DFT results

With r2SCAN, we obtain for alpha-lithium hexafluoroaluminate a bulk over shear modulus of 1.74, a longitudinal sound speed of 6.43 km/s, a transverse sound speed of 3.67 km/s, a mean sound speed of 4.08 km/s, a Debye temperature of 576 K and a minimum lattice thermal conductivity of 1.7 W/(m K). With r2SCAN, we obtain for C2 Ga1 Nb4 Si1 (P6̄m2, hexagonal) (remark: metallic, and in good metals electrons carry most of the heat) a bulk over shear modulus of 1.92, a longitudinal sound speed of 6.85 km/s, a transverse sound speed of 3.79 km/s, a mean sound speed of 4.23 km/s, a Debye temperature of 520 K and a minimum lattice thermal conductivity of 1.4 W/(m K). Calculations on Ga1 In3 Pd4 (R3, rhombohedral) with r2SCAN (remark: metallic, and in good metals electrons carry most of the heat) yield a bulk over shear modulus of 3.29, a longitudinal sound speed of 4.18 km/s, a transverse sound speed of 1.94 km/s, a mean sound speed of 2.19 km/s, a Debye temperature of 253 K and a minimum lattice thermal conductivity of 0.67 W/(m K). With r²SCAN+rVV10, we obtain for Co1 Pt2 Te6 (P3̄1m, trigonal) (remark: metallic, and in good metals electrons carry most of the heat) a bulk over shear modulus of 1.62, a longitudinal sound speed of 3.37 km/s, a transverse sound speed of 1.96 km/s, a mean sound speed of 2.17 km/s, a Debye temperature of 224 K and a minimum lattice thermal conductivity of 0.49 W/(m K).